Q: What does DFT-PBEsol give for a neutral Ge vacancy defect (VGe) (site 1 of 2) in ScGe2NbO8 in I-4 (24-site supercell)?
A: The total spin moment per cell is 3.999 μ_B and the largest single-site spin moment (m_max) is 0.561 μ_B.

Q: What does DFT-r2SCAN give for Au at the Pt position (AuPt) in Al3NiPtCo in C2/m (1-in-4 replacement) (remark: doubtful)?
A: The total spin moment per cell is 6.216 μ_B.

Task: estimate the r2SCAN+rVV10 result for Br at the S position (BrS) in pyrite-type RuS2 (1-in-16 replacement) (remark: doubtful: the moment doesn't fit the electron count, so bands are partly filled on this k-mesh).
Answer: total spin moment per cell 0.531 μ_B and largest single-site spin moment (m_max) 0.181 μ_B

Task: estimate the DFT-PBEsol result for Cu substituting for Pd in ScPdSb in Imm2 (under +0.75% of biaxial strain in the (110) plane (on the ordered crystal's own axes), 1 in 8) (remark: doubtful).
Answer: total spin moment per cell 0.265 μ_B and largest single-site spin moment (m_max) 0.016 μ_B

Task: estimate the DFT-HSE06 result for P at the O position (PO) (next to 1 Zr) in TiZrPb2O6 in P4mm (16.7% P doping) (remark: doubtful).
Answer: total spin moment per cell 0.997 μ_B

Task: estimate the DFT-PBEsol result for O at the N position (ON) in Li4NF in I41/a (1-in-8 replacement) (remark: doubtful).
Answer: total spin moment per cell 0.256 μ_B and largest single-site spin moment (m_max) 0.002 μ_B

Q: What does DFT-PBEsol give for P at the Se position (PSe) in Sn2SeO3 in R-3m (1-in-4 replacement)?
A: The total spin moment per cell is 0.997 μ_B and the largest single-site spin moment (m_max) is 0.290 μ_B.

Q: What does DFT-r2SCAN give for Cd substituting for Na in NaCrSe2 in R-3m (1 in 7)?
A: The total spin moment per cell is 22 μ_B and the largest single-site spin moment (m_max) is 3.280 μ_B.

Task: estimate the DFT-PBEsol result for N at the O position (NO) (next to 3 Cd and 1 Zn) in ZnCdO2 in P3m1 (doped with 25% nitrogen, biaxially strained by -2.4% in the ordered crystal's own (0001) plane) (remark: doubtful: the moment doesn't fit the electron count, so bands are partly filled on this k-mesh).
Answer: total spin moment per cell 0.506 μ_B and largest single-site spin moment (m_max) 0.345 μ_B

Q: What does DFT-PBEsol give for Nb at the Zr position (NbZr) in monoclinic ZrO2 (1-in-8 replacement)?
A: The total spin moment per cell is 0.999 μ_B and the largest single-site spin moment (m_max) is 0.589 μ_B.

Q: What does r2SCAN+rVV10 give for Zr at the Bi position (ZrBi) in BiNa3O4 in P2/c (1-in-4 replacement)?
A: The total spin moment per cell is 1 μ_B and the largest single-site spin moment (m_max) is 0.397 μ_B.

Task: estimate the LDA+U result for a neutral Co antisite on the vanadium site (Co_V) in V2CoO6 in C2/m (27-site supercell).
Answer: total spin moment per cell 13 μ_B and largest single-site spin moment (m_max) 2.812 μ_B

Task: estimate the DFT-PBE result for a neutral O vacancy defect (VO) (next to 1 Ti) in tetragonal perovskite TiBaO3 (30-site supercell) (remark: doubtful: the moment doesn't fit the electron count, so bands are partly filled on this k-mesh).
Answer: total spin moment per cell 1.788 μ_B and largest single-site spin moment (m_max) 0.330 μ_B

Q: What does PBE+U give for Cl substituting for O (site 3 of 4) in HfTi3O8 in P2/m (6.25% Cl)?
A: The total spin moment per cell is 1 μ_B and the largest single-site spin moment (m_max) is 0.462 μ_B.

Q: What does DFT (LDA) give for a neutral Be vacancy defect (VBe) in ZnBeSe2 in P3m1 (36-site supercell) (remark: doubtful)?
A: The total spin moment per cell is 0.142 μ_B and the largest single-site spin moment (m_max) is 0.023 μ_B.

Task: estimate the DFT-PBEsol result for As at the Te position (AsTe) (next to 3 Sb) in a sheet of BiSbSTe2 (7.14% As doping) (remark: doubtful: the k-mesh, or the interpolation on it, may be too coarse).
Answer: total spin moment per cell 0.429 μ_B and largest single-site spin moment (m_max) 0.023 μ_B

Q: What does DFT (LDA) give for N at the O position (NO) in cassiterite (SnO2) (biaxial ε_∥ = +3% on (001), 25% N)?
A: The total spin moment per cell is 1 μ_B.

Task: estimate the DFT-PBEsol result for Sb at the Si position (SbSi) (site 2 of 2) in GeSi3O8 in P-4 (1-in-6 replacement).
Answer: total spin moment per cell 1 μ_B and largest single-site spin moment (m_max) 0.213 μ_B

Q: What does DFT (LDA) give for Ga at the Si position (GaSi) (6-fold site) in Ge2SiN4 in R3m (1-in-4 replacement) (remark: doubtful)?
A: The total spin moment per cell is 0.481 μ_B and the largest single-site spin moment (m_max) is 0.064 μ_B.

Q: What does DFT (LDA) give for Sb at the Se position (SbSe) (site 3 of 3) in Cd2SeTe in Cm (16.7% Sb doping) (remark: doubtful)?
A: The total spin moment per cell is 0.000 μ_B and the largest single-site spin moment (m_max) is 0.000 μ_B.

Q: What does DFT-PBEsol give for a neutral In vacancy (site 2 of 2) in Sc2In2GaN5 in R3m (30-atom cell) (remark: doubtful: the moment doesn't fit the electron count, so bands are partly filled on this k-mesh)?
A: The total spin moment per cell is 1.948 μ_B and the largest single-site spin moment (m_max) is 0.380 μ_B.

Q: What does DFT-r2SCAN give for In at the Mg position (InMg) in Bi2Mg2Ca in P-3m1 (1-in-12 replacement) (remark: doubtful)?
A: The total spin moment per cell is 0.379 μ_B and the largest single-site spin moment (m_max) is 0.054 μ_B.

Task: estimate the DFT (LDA) result for Se at the Cl position (SeCl) in CaHCl in P63/mmc (1-in-8 replacement) (remark: doubtful: the moment doesn't fit the electron count, so bands are partly filled on this k-mesh).
Answer: total spin moment per cell 0.731 μ_B and largest single-site spin moment (m_max) 0.125 μ_B

Task: estimate the DFT (LDA) result for a neutral Ta antisite on the Li site (TaLi) (site 1 of 2) in NbTaLi2O6 in R3 (40-site supercell) (remark: doubtful).
Answer: total spin moment per cell 0.432 μ_B and largest single-site spin moment (m_max) 0.056 μ_B

Task: estimate the DFT (LDA) result for S at the N position (SN) (site 3 of 4) in α-Si3N4 (1-in-16 replacement).
Answer: total spin moment per cell 1 μ_B and largest single-site spin moment (m_max) 0.314 μ_B

Q: What does DFT-r2SCAN give for Cd at the Ga position (CdGa) (site 1 of 2) in Al3GaN4 in Cm (1-in-4 replacement)?
A: The total spin moment per cell is 0.999 μ_B and the largest single-site spin moment (m_max) is 0.235 μ_B.

Task: estimate the DFT (LDA) result for Ag substituting for Mg (site 1 of 4) in Mg7ZnS8 in Cmmm (1 in 21).
Answer: total spin moment per cell 0.972 μ_B and largest single-site spin moment (m_max) 0.182 μ_B

Task: estimate the PBE+D4 result for the neutral Al self-interstitial (Al_i) in Al6ZnSiN8 in Pm (32-site supercell) (remark: doubtful).
Answer: total spin moment per cell 0.177 μ_B and largest single-site spin moment (m_max) 0.104 μ_B

Q: What does rSCAN give for a neutral N vacancy defect (VN) (site 1 of 4) in Ge3Si3N8 in C2 (28-site supercell)?
A: The total spin moment per cell is 1 μ_B and the largest single-site spin moment (m_max) is 0.172 μ_B.

Task: estimate the HSEsol result for Mg at the Cu position (MgCu) in stannite SnMnCu2S4 (25% Mg doping).
Answer: total spin moment per cell 9.12 μ_B and largest single-site spin moment (m_max) 4.353 μ_B

Task: estimate the PW91 result for Zn at the Al position (ZnAl) in AlF3 in Pm-3m (25% Zn doping) (remark: doubtful: a missing or small moment may come from starting with too little spin, or none).
Answer: total spin moment per cell 0.000 μ_B and largest single-site spin moment (m_max) 0.000 μ_B

Q: What does PBEsol+U give for Ti at the Sc position (TiSc) (site 2 of 2) in AlInSc2O6 in R3 (1-in-8 replacement)?
A: The total spin moment per cell is 0.999 μ_B and the largest single-site spin moment (m_max) is 0.890 μ_B.